With transition-state theory on r²SCAN+rVV10 (no better than guessing on published processes), we obtain for the initial uptake of methoxo(methyl)bis(methylcyclopentadienyl)hafnium after the inhibitor pyridine (100 Pa; a layer with a one-molecule gap in each cell wherever it stays) on bare Cu(111) versus amorphous SiO2 with 4.1 OH per nm² (precursor at 10 Pa) (remark: this method missed its lab check on sticking probabilities; first steps on ideal surfaces, not a film's selectivity; one patch of a glass that a learned potential made; the limits are for a further step that takes 1 s or no time; the reference surface relaxed to a lower form; the slab has a lower form; this approach missed its lab check on selectivity; uptake on Cu(111) may be too low) a lower bound on the uptake rate on Cu(111) relative to that on SiO2 at 150 °C, as log10 of -22.9, a lower bound on the uptake rate on Cu(111) relative to that on SiO2 at 250 °C, as log10 of -21.4, a lower bound on the uptake rate on Cu(111) relative to that on SiO2 at 350 °C, as log10 of -4.3, an upper limit of log10(R_Cu(111)/R_SiO2) for uptake at 150 °C of -9.9, an upper limit of log10(R_Cu(111)/R_SiO2) for uptake at 250 °C of -8.4 and an upper limit of log10(R_Cu(111)/R_SiO2) for uptake at 350 °C of 0.0.